Calculated properties

## underdense amorphous InGaZnO4 of density 5.53 g/cm³, Ga atom (bonded to 4 O; 3.63 Å from the defect) at an O vacancy (charge 0; the missing O was bonded to 1 In, 1 Ga and 2 Zn; nearest metals In at 1.9 Å, Zn at 2.0 Å, Zn at 2.2 Å, Ga at 2.3 Å and Zn at 3.6 Å)
HSE06 on r2SCAN geometries results
remark: such values missed their lab check; a learned potential made the glass
gallium-71 quadrupolar coupling C_Q: -27.5 MHz